{"compound": "AlCu3Ti2", "space_group": "P63/mmc, hexagonal", "system": "(10-10) facet, 4.3 Å thin film", "method": "PBEsol+DMFT", "largest lasting moment of a d shell in the paramagnet [μB]": 0.820, "largest instantaneous moment of a d shell [μB]": 1.829, "mass enhancement of the quasiparticles": 1.748}
{"compound": "Br6CsGeSc", "space_group": "P312, trigonal", "system": "(11-20) facet, 7.0 Å thin film", "method": "DFT-PBEsol", "ionization energy [eV]": 6.54}
{"compound": "ordered Cd0.4Zn0.6S0.4Te0.6", "space_group": "R3m, rhombohedral", "method": "DFT-HSE06", "computed smallest direct gap [eV]": 0.949}
{"compound": "α-magnesium sesquicarbide", "system": "Ni_{Mg}, with 12.5% nickel", "method": "evGW@r²SCAN", "remark": "doubtful", "computed widest gap near the Fermi level [eV]": 2.110}
{"compound": "Fe4Pt5", "space_group": "I4/mmm, tetragonal", "system": "(110) facet, 22.7 Å thin film", "method": "r²SCAN+rVV10", "net moment [μB/atom]": 1.67}
{"compound": "Fe3Ni5", "space_group": "Cmmm, orthorhombic", "method": "PET-OMat-S (machine-learned potential)", "energy of formation [eV/atom]": -0.06}
{"compound": "Al3Cu7", "space_group": "C2/m, monoclinic", "method": "PET-OMat-S (machine-learned potential)", "lowest optical phonon at the zone centre (negative if imaginary) [cm⁻¹]": 83.23}
{"compound": "AgAu5", "space_group": "P-6m2, hexagonal", "system": "Pt_{Ag}, 1 out of 4", "method": "DFT-r2SCAN", "remark": "doubtful", "density of states within about 0.4 eV of the Fermi level [states/eV per atom]": 0.325}
{"compound": "Rb2AuCuTe2", "space_group": "C2/m", "method": "DFT-HSE06", "energy of formation [eV/atom]": -0.76}
{"compound": "Cu4Pt5", "space_group": "I4/mmm, tetragonal", "method": "MGGAC", "density of states within about 0.2 eV of the Fermi level [states/eV per atom]": 0.725}
{"compound": "GeO2", "space_group": "Pnma", "system": "(100) surface, 9.7 Å film", "method": "optB86b-vdW", "electron affinity [eV]": 4.33}
{"compound": "Ca2SrTe3", "space_group": "Immm, orthorhombic", "system": "(010) facet, 16.1 Å thin film", "method": "DFT (LDA)", "computed smallest direct gap [eV]": 1.600}
{"compound": "Ga2PBi", "space_group": "I-42d", "system": "(110) surface, 6.2 Å film", "method": "MGGAC", "electron affinity [eV]": 4.68}
{"compound": "ordered W0.5Mo0.5STe", "space_group": "Pm, monoclinic", "method": "r²SCAN+D3(BJ)", "hole mass (harmonic mean over directions) [m_e]": 0.885, "median energy of the optical transitions [eV]": 3.670}
{"compound": "SiSn5", "space_group": "Cmc21, orthorhombic", "method": "PET-OMat-S (machine-learned potential)", "volume [Å³/atom]": 36.7}
{"compound": "ZrTiSn", "space_group": "P-62m", "system": "(10-10) surface, 19.3 Å film", "method": "DFT-HSE06", "density of states within about 0.2 eV of the Fermi level [states/eV per atom]": 0.563}
{"compound": "HfSnPtSe6", "system": "sheet", "method": "DFT-PBEsol", "ionization energy [eV]": 5.69}
{"compound": "HfS2SeSnTe", "space_group": "P1, triclinic", "method": "OFR2", "density of states within about 0.4 eV of the Fermi level [states/eV per atom]": 0.232}
{"compound": "Cu8GaSi2", "space_group": "Immm, orthorhombic", "method": "MACE-MPA-0 (machine-learned potential)", "elastic Debye temperature [K]": 328.4}
{"compound": "Zn5HgS6", "space_group": "P1", "method": "r²SCAN+D3(BJ)", "bulk modulus [GPa]": 83}
{"compound": "AuCa6Sb2", "space_group": "P-62m, hexagonal", "method": "DFT-r2SCAN", "lattice constant a [Å]": 8.286, "lattice constant c [Å]": 4.606, "density [g/cm³]": 4.129, "mean distance to the nearest neighbour [Å]": 3.201, "shortest distance between two atoms [Å]": 3.082}
{"compound": "AsB2Ir5Mg2", "space_group": "P4/mbm, tetragonal", "system": "As_{Mg}^0, 40 atoms per supercell, pure elements as reference", "method": "DFT-r2SCAN", "defect formation energy [eV]": 3.18}
{"compound": "akimotoite (MgSiO3)", "space_group": "R-3", "system": "As substituting for Mg, 1 in 8", "method": "DFT-HSE06", "substitution energy [eV]": 9.39}
{"compound": "HfZrTi2As2", "space_group": "Cmcm", "method": "OFR2", "density of states within about 0.4 eV of the Fermi level [states/eV per atom]": 0.565}